DFT results

crystal, space group, system, functional, remark, result
ZnMgSi2N4, "Pc, no. 7", at 20 GPa, AM05, -, hole eff. mass (directional harmonic avg.) 1.087 m_0
InPdAg2Au, "R3m, no. 160", -3.6% biaxial strain parallel to (0001), LDA (VWN), -, DOS near EF (about ±0.2 eV) 0.323 states/eV per atom
ordered Mg0.6Zn0.4O, "I4/mmm, no. 139", at 5 GPa, rigid-ion Morse (force field), -, volume 9 Å^3/atom
BiTaBr, "R3m, no. 160", at 1 GPa, optB88-vdW, -, DOS near EF (about ±0.2 eV) 0.664 states/eV per atom
cubic CdF2, -, in the CaF2 lattice, SevenNet-0 (machine-learned potential), -, lowest ω_opt(Γ) (< 0 if imaginary) 173.1 cm^-1
MgNaBO3, "C2/c, no. 15", +0.5% [100] uniaxial strain, PBE, -, maximum distance from Mg to its first-shell neighbors 2.137 Å; mean ε_trans -0.071 %
NiIrSi2, "Pmn21, no. 31", -, SCAN, doubtful: it includes the strain energy of another functional's geometry, formation energy per atom -0.7 eV atom⁻¹
monoclinic NbAlO4, "C2/m, no. 12", +1% [100] uniaxial strain, PBE, -, volume 12 Å^3/atom
V2AgLiF8, "Cmcm, no. 63", -, PBE+U, -, formation energy per atom -2.7 eV atom⁻¹
ordered NiSi0.25Ge0.75, "Pm, no. 6", at 6 GPa, PBE, -, DOS near EF (about ±0.2 eV) 0.308 states/eV per atom
Ga4AlAs5, Imm2, -, GFN1-xTB (tight binding), without LO-TO splitting, highest optical phonon frequency at Γ 325 cm^-1
ordered Cd0.5Zn0.5Te, "P3m1, no. 156", -, Stillinger-Weber (force field), -, volume 31 Å^3/atom
Fe2AsBr, P-6m2, at 10 GPa, PBEsol, doubtful, DOS near EF (about ±0.2 eV) 0.880 states/eV per atom; spin polarization near the Fermi level -50.41 %
BiPS4, Cmcm, -, PBEsol, -, formation energy per atom -0.2 eV atom⁻¹
Ba3Ti2SnO9, Amm2, -, PBE, -, electron band mass 2.55 m_0
ReMo2TiS8, "P-6m2, no. 187", under +1.5% shear between [11-20] and [1-100], optB88-vdW, doubtful, DOS near EF (about ±0.4 eV) 0.296 states/eV per atom